Simulation summary

At the ωB97X-D3(BJ) level, the oxidative addition reaction RhCl(CO)2 + SiH2Cl2 → Rh(SiH2Cl)Cl2(CO)2 in the gas phase shows a r(Si···Cl) in the product (cleaved bond) of 2.60 Å, a Mayer bond order of the broken Si-Cl bond in the product of 0.32, a product Rh-Si bond length (bond formed by the reaction) of 2.34 Å, a MBO(Rh–Si) for the new bond in the product of 0.75, a product Rh-Cl bond length (bond formed by the reaction) of 2.31 Å and a MBO(Rh–Cl) for the new bond in the product of 0.78. According to ωB97X-D3(BJ), gaseous SiCl3⁻ (singlet, anion of: silicon trichloride) has a centre-to-ligand Si–Cl distance of 2.188 Å and a Cl–Si–Cl valence angle of 97 degrees. According to B3LYP-D4/C-PCM, the first intermediate in the aqueous cleavage of the Si-Cl bond of SiCl2(OH)-Cl by water (3 further explicit waters, in pure water, associative path; at this point: adduct) has an interatomic distance r(Si-Cl) for the bond to the departing group of 2.112 Å. At the ωB97X-D3(BJ) level, the gas-phase CuCl···SiH2I2 adduct formed prior to ligand exchange to CuI and SiH2ClI (S = 0) shows a Si–Cl distance (bond formed in the reaction) of 3.99 Å and a bond order (Mayer) of the Si–Cl bond formed on going from reactants to products of 0.03. At the ωB97X-D3(BJ) level, the first-order saddle point on the gas-phase ligand-exchange pathway from RhCl(CO)2 + SiH2I2 to RhI(CO)2 + SiH2ClI (singlet PES) shows a r_Si–Cl (forming bond) of 2.28 Å and a MBO of the forming Si–Cl bond of 0.72. According to ωB97X-D3(BJ), the reactant complex of the gas-phase ligand exchange TiCl4 + SiH3N(CH3)2 → Ti(N(CH3)2)Cl3 + SiH3Cl (singlet) has a Si–Cl distance (bond formed in the reaction) of 3.16 Å and a bond order (Mayer) of the Si–Cl bond formed on going from reactants to products of 0.05. According to B3LYP-D4/C-PCM, the intermediate in the aqueous cleavage of the Si-Cl bond of Si(SiH3)3-Cl (a cluster model of silicon after a halogen's etch) by NH3 (3 further explicit waters, etchant at 1 mol/L, associative path; at this point: adduct) has an interatomic distance r(Si-Cl) for the bond to the departing group of 2.759 Å, a silicon–nitrogen distance in the new bond of 1.941 Å and a ∠(new ligand–central atom–leaving group) of 176 degrees. At the ωB97X-D3(BJ) level, the reactant-side complex on the gas-phase pathway from WCl5 + cyclo[OSiH2OSiH2OSiH2] to W(OSiH2OSiH2OSiH2Cl)Cl4 (doublet; second reactant: a molecular model of a siloxane ring of three Si; surface modeled: silica) shows a Si–Cl distance (bond formed in the reaction) of 3.10 Å and a bond order (Mayer) of the Si–Cl bond formed on going from reactants to products of 0.09.